First-principles data

With r2SCAN+rVV10//rev-vdW-DF2, we obtain for the reaction CCCC* → 2 C2* on Si-terminated C54-TiSi2(111) (remark: the same calculation in rev-vdW-DF2 missed its lab check; the surface itself rearranges) an activation barrier from the adsorbed reactant of 1.14 eV.
With r2SCAN+rVV10//rev-vdW-DF2, we obtain for CH₃Br(ads) → CH₃(ads) + Br(ads) on the Mo(111) surface (remark: the same calculation in rev-vdW-DF2 missed its lab check) an activation barrier from the adsorbed reactant of 0.09 eV and an energy of the transition state relative to the gas-phase reactant of -0.79 eV.